Calculated properties

Task: estimate the rev-vdW-DF2//r2SCAN+rVV10 result for the reaction Mo(cht)(CO)3 → C10H7MoO3* + H* (by C-H scission, on the surface's metal atoms; Mo(cht)(CO)3 = tricarbonyl(cycloheptatriene)molybdenum) at a full inhibitor layer of trimethoxy(propyl)silane (bound by Si(nPr)(OMe)3 → SiC5H13O2* + CH3O*; 1.7 per nm²) on bare TiN(100) slab (1.78 nm² of surface per supercell) (remark: not checked against measurements).
Answer: ΔE, separated reactants → adsorbed products 1.04 eV

Q: What does optB88-vdW//r2SCAN+rVV10 give for the reaction Mo(CO)2(NO)* + H2 → Mo(CO)(NO)(H2)* + CO on amorphous SiO2 with 4.1 OH per nm², carrying the product of O-H* + Mo(MeCp)(CO)2(NO) → O-Mo(CO)2(NO)* + MeCpH (1.45 nm² of surface per supercell) (remark: not checked against measurements; one patch of a glass that a learned potential made; the slab has a lower form)?
A: The ΔE, separated reactants → adsorbed products is 1.17 eV, the ΔE_rxn (separated reactants → separated products) is 1.54 eV and the by-product desorption energy is 0.38 eV.

Q: What does HSE06-D3(BJ)//r2SCAN+rVV10 give for the reaction Mo(cht)(CO)2* + H2 → MoH(CO)2(cht·H)* on amorphous HfO₂ with an OH density of 6.7 nm⁻², functionalized through Mo(cht)(CO)₃ → Mo(cht)(CO)₂* + CO, cht = cycloheptatriene (1.19 nm² of surface per supercell) (remark: not checked against measurements; one patch of a glass that a learned potential made; the precursor's own reaction is doubtful; the reference surface relaxed to a lower form; the surface rearranged as it relaxed)?
A: The energy of the adsorbed products relative to the separated reactants, with surface annealing is 0.14 eV.

Task: estimate the optB88-vdW//r2SCAN+rVV10 result for the reaction MoF6 → MoF5* + F* at a full inhibitor layer of butanal (bound by butanal → C4H7O* + ½ H2; 4.0 per nm²) on W (110), bare (1.48 nm² of surface per supercell) (remark: not checked against measurements).
Answer: ΔE, separated reactants → adsorbed products -1.39 eV

Q: What does optB88-vdW//r2SCAN+rVV10 give for the reaction Ru(acac)3 → C15H20O6Ru* + H* (by C-H scission; Ru(acac)3 = tris(acetylacetonato)ruthenium) at a full inhibitor layer of (dimethylamino)trimethylsilane (bound by SiMe3(NMe2) → SiC5H14N* + ½ H2; 1.9 per nm²) on bare Ru(0001) (1.57 nm² cell) (remark: not checked against measurements; the inhibitors move aside, over an unknown barrier)?
A: The ΔE, separated reactants → adsorbed products is -0.89 eV.

Task: estimate the optB88-vdW//r2SCAN+rVV10 result for the reaction C4H7O2* → C3H7* + CO2 at a full inhibitor layer of butanoic acid (bound by nPrCOOH → C4H7O2* + ½ H2; 6.1 per nm²) on bare Cu(111) (1.48 nm² cell) (remark: r2SCAN+rVV10 missed its lab check on layers' densities and losses; the gaseous product is hardly bound there).
Answer: E_rxn, adsorbed final state 2.42 eV